Simulation summary

compound; case; theory; remark; result
amorphous indium-gallium oxide (1:1 In:Ga); O atom (bonded to 2 In and 1 Ga at 1.83 to 2.36 Å), defect-free, melt-quenched sample 8; DFT-r2SCAN; "such values missed their lab check; a learned potential made the glass"; "nuclear quadrupole coupling constant C_Q of ¹⁷O 5.55 MHz; quadrupolar asymmetry parameter η_Q 0.29"
C_O in a stack of (010)-oriented m-HfO₂ between (001)-oriented TiN electrodes with an O excess of 7.5 nm⁻²; distance to the outermost electrode plane 9.9 Å, interface 1, in HfO₂ (monoclinic), coordination 3 Hf, sheet density 9.4×10¹³ cm⁻²; DFT-r2SCAN; one site in one model; "defect charge q for the Fermi level at that of the electrode -1 e; electron transfer to the electrode from the defect (QTAIM/Bader), number of electrons -0.34; net atomic charge of C from Bader analysis -1.48 e; shortest bond length of the C atom, to Hf 2.060 angstrom"